compound  symmetry  case  functional  calculated width of the largest electronic gap close to E_F [eV]  calculated E_LUMO − E_HOMO [eV]  total magnetization of the cell [μ_B]  largest atomic spin magnetic moment [μ_B]
orthorhombic HfZr₃O₈  Amm2  N replacing O (site 1 of 6), N doping level: 6.25%  PBE0@PBE  3.204  2.318  1  0.227